Simulation summary

[r²SCAN] Zr3Zn [Pm-3m, cubic] (remark: doubtful): mean Fermi velocity = 2.707 10⁵ m/s